Within r2SCAN+rVV10, tetragonal GaInSe₄Zn (space group I4̄) is found to have a density of 5.27 g/cm³, an energy above competing phases of 2 meV/atom and a cohesive energy of 3.34 eV/atom. Within DFT (PBEsol), orthorhombic AlRh₅Ti₂ (space group Pbam) is found to have a density of 9.63 g/cm³, an energy above competing phases of -35 meV/atom and a states at Fermi level of 0.56 per eV per atom.